L10 TiGa; PW91; DOS within ~0.2 eV of EF: 0.730 states/eV per atom; mean Fermi velocity ⟨vF⟩: 4.148 10⁵ m/s
Y3TlZnP4 (yttrium thallium zinc phosphide) (P-43m); HSE06@PBE; calculated VBM–CBM gap: 1.47 eV